Simulation summary

r2SCAN+D3 run on hedenbergite (CaFeSi2O6) finished: elastic constant C33 = 265 GPa, elastic constant C44 = 65.5 GPa, elastic constant C66 = 46.5 GPa
r2SCAN+D4 run on cubic trihafnium tetranitride finished: calculated least direct gap = 1.35 eV [measured: band gap 1.8 eV (cubic (c-Hf3N4))]